Calculated properties

Within a search for hops corrected in HSE06 (with a learned potential, which alone relaxed some or all structures), monoclinic KCrF3 is found to have an Em(V_F) along the lowest-barrier path (HSE06) of 0.419 eV.